DFT results

1. high-temperature tetragonal NbPO5: GGA-PBE a-axis lattice constant 6.481 Å, c-axis length 4.193 Å, mass per unit volume 3.845 g cm⁻³, ⟨d_NN⟩ 1.603 Å, average distance from Nb to the nearest atom 1.760 Å
2. monoclinic ordered Sn0.125Si0.375Ge0.5 (Cm, No. 8): r²SCAN near-Fermi-level density of states (DOS, window half-width ≈ 0.4 eV) 0.053 states/eV per atom
3. D023 HfAl3 (I4/mmm), (100) surface, 7.9 Å film: LDA ⟨d_NN⟩ 2.779 Å, slab thickness between the outermost nuclei 6.159 Å, minimum distance between any two atoms 2.746 Å
4. trigonal NbSeTe (P-3m1, No. 164), two-dimensional (2D) nanosheet, 5-layer: LDA calculated band gap 0.0 eV